Q: What does PBEsol on HSE06 geometries give for the Mg–W complex (Mg$_{Hf}$–W$_{Hf}$) in baddeleyite-type HfO$_2$ (charge +1, spin 1/2, about C1 symmetry, nucleus: O with 1 Mg at 2.16 Å and 2 Hf at 2.17 to 2.24 Å, with the most spin) (remark: this charge is never the stable one)?
A: The ¹⁷O Fermi contact term is -20.1 MHz, the ¹⁷O dipolar hyperfine coupling T (A∥ = a$_{iso}$ + 2T) is -88.3 MHz, the oxygen-17 quadrupole coupling constant (QCC) is -9.73 MHz and the spin density integrated over the atom's Voronoi cell is 0.611 electrons.

Q: What does PBEsol on HSE06 geometries give for the Sc–Ta complex (Sc$_{Hf}$–Ta$_{Hf}$) in ZrHfO$_4$ (Pc, #7) (polar orthorhombic phase, Hf and Zr in alternate (001) planes, charge -1, spin 1/2, about C1 symmetry, nucleus: O with 2 Zr at 2.13 to 2.20 Å, 1 Sc at 2.15 Å and 1 Ta at 2.20 Å, 2.2 Å from the atom with the most spin)?
A: The ¹⁷O Fermi contact term is 1.28 MHz, the ¹⁷O dipolar hyperfine coupling T (A∥ = a$_{iso}$ + 2T) is -3.21 MHz, the oxygen-17 quadrupole coupling constant (QCC) is 0.98 MHz and the spin density integrated over the atom's Voronoi cell is 0.036 electrons.

Task: estimate the r²SCAN on HSE06 geometries result for the Hf–Mg complex (Hf$_{In}$–Mg$_{In}$) in bixbyite In$_2$O$_3$ (Ia$\bar{3}$, #206) (charge +1, spin 1/2, on the In site with 6 O at a mean 2.18 Å and the In site with 6 O at a mean 2.19 Å, about C1 symmetry, nucleus: O with 1 Mg at 2.18 Å and 2 In at 2.19 to 2.29 Å, with the most spin) (remark: in a test radical the isotropic part was over 25% off the all-electron value).
Answer: ¹⁷O Fermi contact term -80.0 MHz and ¹⁷O dipolar hyperfine coupling T (A∥ = a$_{iso}$ + 2T) -100 MHz

Task: estimate the PBEsol on HSE06 geometries result for substitutional F on the O site in zircon (ZrSiO$_4$) (charge 0, spin 1/2, about Cs symmetry, nucleus: O with 1 Si at 1.62 Å and 2 Zr at 2.12 to 2.19 Å, 2.12 Å from the atom with the most spin) (remark: this charge is never the stable one).
Answer: ¹⁷O Fermi contact term 3.85 MHz, ¹⁷O dipolar hyperfine coupling T (A∥ = a$_{iso}$ + 2T) -1.47 MHz, oxygen-17 quadrupole coupling constant (QCC) -2.14 MHz and spin density integrated over the atom's Voronoi cell 0.027 electrons

Q: What does HSE06 hybrid DFT give for Ca on Al's site next to Zr on Al's site in alpha-Al2O3 (R-3c) (charge +2, spin 1, about C1 symmetry, nucleus: O with 3 Al at 1.87 to 1.94 Å, 1 O at 2.13 Å and 1 Ca at 2.14 Å, 2.13 Å from the atom with the most spin)?
A: The ¹⁷O Fermi contact term is -33.9 MHz, the ¹⁷O dipolar hyperfine coupling T (A∥ = a$_{iso}$ + 2T) is -36.8 MHz, the oxygen-17 quadrupole coupling constant (QCC) is -6.98 MHz, the η is 0.28, the spin density integrated over the atom's Voronoi cell is 0.441 electrons and the net s-electron spin within the atom's projector augmented-wave sphere is 0.011 electrons.

Task: estimate the DD-PBE0 on HSE06 geometries result for the Ge–H complex (Ge$_{Y}$–H$_{i}$) in bixbyite Y$_2$O$_3$ (charge +1, spin 1/2, on the Y site with 6 O at a mean 2.28 Å, about C1 symmetry, nucleus: O with 3 Y at 2.23 to 2.25 Å, 2.59 Å from the atom with the most spin) (remark: this charge is never the stable one).
Answer: ¹⁷O Fermi contact term -37.4 MHz, ¹⁷O dipolar hyperfine coupling T (A∥ = a$_{iso}$ + 2T) -12.1 MHz, oxygen-17 quadrupole coupling constant (QCC) -1.27 MHz and spin density integrated over the atom's Voronoi cell 0.079 electrons

Q: What does DD-PBE0 on HSE06 geometries give for Fe on Hf's site in HfSiO4 (I41/amd) (charge -2, spin 2, about D2d symmetry, nucleus: O with 1 Si at 1.60 Å and 1 Hf at 2.03 Å, 2.39 Å from the atom with the most spin, mean of 4 alike)?
A: The ¹⁷O Fermi contact term is -5.27 MHz, the ¹⁷O dipolar hyperfine coupling T (A∥ = a$_{iso}$ + 2T) is -1.46 MHz, the oxygen-17 quadrupole coupling constant (QCC) is -3.41 MHz and the spin density integrated over the atom's Voronoi cell is 0.025 electrons.

Q: What does r²SCAN on HSE06 geometries give for Li on Zn's site next to Zn on Ga's site in InGaZnO4 (P2/m) (Ga and Zn ordered in rows, charge -1, spin 1/2, about C1 symmetry, nucleus: O with 1 Li at 1.95 Å and 3 In at 2.12 to 2.14 Å, 2.81 Å from the atom with the most spin) (remark: in a test radical the isotropic part was over 25% off the all-electron value)?
A: The ¹⁷O Fermi contact term is -9.84 MHz and the ¹⁷O dipolar hyperfine coupling T (A∥ = a$_{iso}$ + 2T) is -7.49 MHz.

Q: What does r²SCAN on HSE06 geometries give for the Ti–vacancy complex (Ti$_{Mg}$–V$_{Mg}$) in MgO (Fm$\bar{3}$m, #225) (charge +1, spin 1/2, about Cs symmetry, nucleus: O with 5 Mg at 2.01 to 2.07 Å, 3.06 Å from the atom with the most spin, mean of 2 alike) (remark: HSE06, which gave the structure, may spread the hole too far; in a test radical the isotropic part was over 25% off the all-electron value)?
A: The ¹⁷O Fermi contact term is -6.97 MHz and the ¹⁷O dipolar hyperfine coupling T (A∥ = a$_{iso}$ + 2T) is -9.36 MHz.

Task: estimate the HSE06 hybrid DFT result for substitutional Os on the Ti site in antiferrodistortive TiSrO$_3$ (charge +2, spin 1, about C1 symmetry, nucleus: O with 1 Os at 1.88 Å, 1 Ti at 2.12 Å and 2 Sr at 2.71 to 2.79 Å, 1.88 Å from the atom with the most spin, mean of 2 alike) (remark: some of the distortion may be the host's own).
Answer: ¹⁷O Fermi contact term -2.81 MHz, ¹⁷O dipolar hyperfine coupling T (A∥ = a$_{iso}$ + 2T) -8.78 MHz, spin density integrated over the atom's Voronoi cell 0.091 electrons, net s-electron spin within the atom's projector augmented-wave sphere 0.001 electrons and p contribution to the site's PAW-sphere spin magnetisation 0.062 electrons

Q: What does PBEsol on HSE06 geometries give for the Ta–vacancy complex (Ta$_{Zr}$–V$_{O}$) in monoclinic ZrO$_2$ (P2$_1$/c, #14) (charge 0, spin 1/2, on the O site with 4 Zr at a mean 2.21 Å, about C1 symmetry, nucleus: O with 3 Zr at 2.16 to 2.27 Å and 1 Ta at 2.22 Å, 2.22 Å from the atom with the most spin)?
A: The ¹⁷O Fermi contact term is 1.05 MHz, the ¹⁷O dipolar hyperfine coupling T (A∥ = a$_{iso}$ + 2T) is -2.47 MHz, the oxygen-17 quadrupole coupling constant (QCC) is -1.40 MHz and the spin density integrated over the atom's Voronoi cell is 0.034 electrons.

Q: What does PBEsol on HSE06 geometries give for substitutional Ni on the Ti site in anatase TiO$_2$ (charge +2, spin 1, about C2 symmetry, nucleus: O with 1 Ni at 1.84 Å and 2 Ti at 2.16 to 2.37 Å, with the most spin, mean of 2 alike) (remark: a lower, rearranged state exists)?
A: The ¹⁷O Fermi contact term is -14.2 MHz, the ¹⁷O dipolar hyperfine coupling T (A∥ = a$_{iso}$ + 2T) is -49.7 MHz, the oxygen-17 quadrupole coupling constant (QCC) is -7.39 MHz and the spin density integrated over the atom's Voronoi cell is 0.697 electrons.

Task: estimate the DD-PBE0 on HSE06 geometries result for the Ag–vacancy complex (Ag$_{Zn}$–V$_{O}$) in wurtzite ZnO (charge 0, spin 1/2, about Cs symmetry, nucleus: O with 4 Zn at 1.93 to 1.99 Å, 3.13 Å from the atom with the most spin) (remark: this charge is never the stable one).
Answer: ¹⁷O Fermi contact term -15.4 MHz, ¹⁷O dipolar hyperfine coupling T (A∥ = a$_{iso}$ + 2T) -5.70 MHz, oxygen-17 quadrupole coupling constant (QCC) -0.90 MHz and spin density integrated over the atom's Voronoi cell 0.034 electrons

Task: estimate the PBEsol on HSE06 geometries result for N on O's site next to N on O's site in rutile SnO2 (P42/mnm) (charge -1, spin 1/2, about Cs symmetry, nucleus: O with 3 Sn at 2.06 to 2.07 Å, 2.95 Å from the atom with the most spin, mean of 2 alike).
Answer: ¹⁷O Fermi contact term -1.21 MHz, ¹⁷O dipolar hyperfine coupling T (A∥ = a$_{iso}$ + 2T) -2.70 MHz, oxygen-17 quadrupole coupling constant (QCC) 6.37 MHz and spin density integrated over the atom's Voronoi cell 0.015 electrons

Task: estimate the r²SCAN on HSE06 geometries result for substitutional Ag on the Ga site in monoclinic Ga$_2$O$_3$ (charge +1, spin 1/2, on the Ga site with 6 O at a mean 2.00 Å, about C1 symmetry, nucleus: O with 3 Ga at 1.87 to 2.04 Å and 1 Ag at 2.22 Å, 4.36 Å from the atom with the most spin) (remark: in a test radical the isotropic part was over 25% off the all-electron value).
Answer: ¹⁷O Fermi contact term -56.8 MHz and ¹⁷O dipolar hyperfine coupling T (A∥ = a$_{iso}$ + 2T) -30.1 MHz

Q: What does DD-PBE0 on HSE06 geometries give for substitutional Y on the La site in hexagonal La$_2$O$_3$ (P$\bar{3}$m1, #164) (charge -1, spin 1/2, about Cs symmetry, nucleus: O with 1 Y at 2.28 Å and 3 La at 2.30 to 2.35 Å, 4.57 Å from the atom with the most spin) (remark: the defect's images may have set the spin's place)?
A: The ¹⁷O Fermi contact term is -2.06 MHz, the ¹⁷O dipolar hyperfine coupling T (A∥ = a$_{iso}$ + 2T) is -3.50 MHz, the oxygen-17 quadrupole coupling constant (QCC) is 0.89 MHz and the spin density integrated over the atom's Voronoi cell is 0.063 electrons.

Task: estimate the DD-PBE0 on HSE06 geometries result for the Al–P complex (Al$_{Ge}$–P$_{Ge}$) in α-quartz GeO$_2$ (P3$_1$21, #152) (charge +1, spin 1/2, about C1 symmetry, nucleus: O with 1 Al at 1.69 Å and 1 Ge at 1.72 Å, 2.73 Å from the atom with the most spin) (remark: HSE06, which gave the structure, may spread the hole too far).
Answer: ¹⁷O Fermi contact term -2.39 MHz, ¹⁷O dipolar hyperfine coupling T (A∥ = a$_{iso}$ + 2T) -6.70 MHz, oxygen-17 quadrupole coupling constant (QCC) -6.04 MHz and spin density integrated over the atom's Voronoi cell 0.036 electrons

Task: estimate the PBEsol on HSE06 geometries result for the B–S complex (B$_{Si}$–S$_{O}$) in α-quartz SiO$_2$ (charge 0, spin 1/2, about C1 symmetry, nucleus: O with 2 Si at 1.61 Å, 3.19 Å from the atom with the most spin).
Answer: ¹⁷O Fermi contact term -6.34 MHz, ¹⁷O dipolar hyperfine coupling T (A∥ = a$_{iso}$ + 2T) -2.53 MHz, oxygen-17 quadrupole coupling constant (QCC) -5.21 MHz and spin density integrated over the atom's Voronoi cell 0.019 electrons